{"compound": "C12H14CoN4O5Se2", "space_group": "P-1", "method": "r2SCAN+rVV10", "magnetic moment per atom [μB per atom]": 0.00}
{"compound": "CsTmMnCl6", "space_group": "#149", "method": "r2SCAN+U+rVV10 shifted to the HSE06 gap", "remark": "4f levels left out", "absorption threshold for vertical transitions at α = 1 μm⁻¹ [eV]": 5.86, "calculated excess of the optical onset over the energy gap [eV]": 0.32, "absorption threshold for vertical transitions at α = 10 μm⁻¹ [eV]": 6.83, "absorption coefficient at 589 nm from direct transitions [per μm]": 0.00, "photovoltaic efficiency limit of a 0.5 μm film from direct optical transitions [%]": 0.0}